compound & symmetry & functional & result \\
\hline
orthorhombic CaYRh$_2$Zn & Imm2 & r2SCAN & volume-normalised absorption cross-section of a small spherical particle in water over 400–700 nm 17 μm²/μm³; volume-normalised absorption cross-section of a small spherical particle in water over 700–1350 nm 6.1 μm²/μm³ \\
C10H8I4N2Pd & P21/c & r²SCAN+rVV10 & average atomic basin volume of nitrogen from Bader analysis 12.0 Å3; average atomic basin volume of hydrogen from Bader analysis 6.7 Å3; average atomic basin volume of palladium from Bader analysis 22.4 Å3; average atomic basin volume of carbon from Bader analysis 11.7 Å3; average atomic basin volume of iodine from Bader analysis 48.9 Å3 \\
Chevrel-phase YbMo$_6$S$_8$ & - & r2SCAN & ⟨q$_{Bader}$⟩(Yb) 1.76 e; ⟨q$_{Bader}$⟩(Mo) 1.00 e; ⟨q$_{Bader}$⟩(S) -0.97 e \\
tetragonal YSc$_2$Zn$_2$ & P4/mbm & r2SCAN & hyperbolic bandwidth 0.00 eV; ⟨ε$_2$^inter⟩ (800–2500 nm) 48 \\
P-copper tungsten sulfide & - & r²SCAN+rVV10 & compression modulus 30 GPa \\
monoclinic Au$_2$HfTe$_3$ & C2/m & r²SCAN+rVV10 & energy above the ground-state hull 45 meV atom⁻¹; energy of cohesion 4.11 eV/atom; crystallographic density D$_x$ 9.87 g/cm^3; ΔE$_f$ with SOC -0.465 eV/atom \\
orthorhombic La$_5$ON$_4$ & Immm & r2SCAN & La 5d partial density of states at the Fermi level per eV per La atom 0.29; La 4f partial density of states at the Fermi level per eV per La atom 0.033; O 2p partial density of states at the Fermi level per eV per O atom 0.017; N 2p partial density of states at the Fermi level per eV per N atom 0.038 \\
tetragonal Fr$_2$MnF$_5$ & P4/mmm & r²SCAN+U & effective hole mass along the crystallographic c axis 1.0 mₑ \\
triclinic yttrium orthoborate & P-1 & r2SCAN & energy above the ground-state hull 23 meV atom⁻¹; energy of cohesion 7.12 eV/atom; crystallographic density D$_x$ 4.41 g/cm^3 \\
monoclinic In$_2$Se$_2$S & C2/m & r²SCAN+rVV10 & C$_{11}$ 27.8 GPa; C$_{12}$ 9.9 GPa; C$_{13}$ 5.1 GPa; C$_{22}$ 83.8 GPa; C$_{23}$ 15.3 GPa; C$_{33}$ 77.9 GPa \\
triclinic CsH$_2$ICl$_8$ & P-1 & r²SCAN+SOC & spin splitting ΔE$_{VB}$ 0.00 meV; spin-splitting parameter α of the valence band 0.00 eV Å; spin-splitting energy ΔE (CB) 0.00 meV; spin-splitting strength α in the conduction band 0.00 eV Å \\
monoclinic Tl$_5$YCl$_8$ & C2 & r²SCAN+rVV10 & average atomic basin volume of thallium from Bader analysis 31.0 Å3; average atomic basin volume of yttrium from Bader analysis 14.4 Å3; average atomic basin volume of chlorine from Bader analysis 30.3 Å3 \\